Formula; Symmetry; Case; Theory; Remark; Isotropic ⁶⁹Ga hyperfine coupling a [MHz]; Axial ⁶⁹Ga hyperfine coupling b (A∥ = a + 2b) [MHz]
wurtzite GaN; No. 186; platinum-for-gallium substitution, charge +2, spin 1/2, about Cs symmetry, nucleus: Ga with 4 N at 1.92 to 2.01 Å, 3.28 Å from the atom with the most spin, mean of 2 alike; PBEsol on HSE06 geometries; the isotropic part lacks core polarization; 24.3; 3.35